r2SCAN, averaged at 300 K gives CaWO4 in I41/a an avg. mh* of 3.17 m0.
learned potential, on a structure that it relaxed and DFT didn't gives the (001) surface of ZrCuSiAs in P4/nmm an adsorption energy of atomic hydrogen with the structure optimized and evaluated by a machine-learning potential of -0.52 eV, an adsorption energy E_ads of CH₃ (structure optimized and energy computed with a machine-learning interatomic potential) of 0.16 eV and an adsorption energy difference E_ads(H) − E_ads(CH₃) from MLIP relaxations of -0.68 eV.
DFT (r2SCAN) gives Ir2GeTe in P3m1 a magnetic moment of 0.0 μ_B/atom.
hybrid DFT (HSE06) predicts that monoclinic Ca₅Si₂N₆ in C2/m has a theoretical band-gap energy of 3.5 eV.
VASP (PBEsol with hybrid band edges) gives antimony-doped ZnTe with a dopant concentration of 10^19.43 cm⁻³, annealed at 700 °C after growth at 1000 °C, an anion share of 0.25 and a hydrogen partial pressure of 10^0 bar a log₁₀ of the free-hole density nh in cm⁻³ of 18.58, a log10 of the number of compensating elementary charges per cm³ of 17.94 and a supersaturation Δμ of 0.243 eV.
VASP (PBEsol with hybrid band edges) predicts that lithium-doped ZnTe with a dopant concentration of 10^17.4 cm⁻³, grown at 420 °C and anion share 0.2 (remark: in holes, at the solubility limit) has a log10 of the doping limit per cubic centimeter of 14.55.
r2SCAN+rVV10 predicts that trigonal BaGaPbH in P3m1 has a magnetic moment of 0.0 μ_B/atom.
Our DFT code (PBEsol) gives Ru: the Ru(0001) surface with 1 Cl, 1 O and 2 H added, structure 08bd7f an energy change from the start of -0.18 eV.